First-principles data

Task: estimate the r²SCAN+rVV10 result for CsLaS2 (R-3m).
Answer: ΔHf -2.19 eV atom⁻¹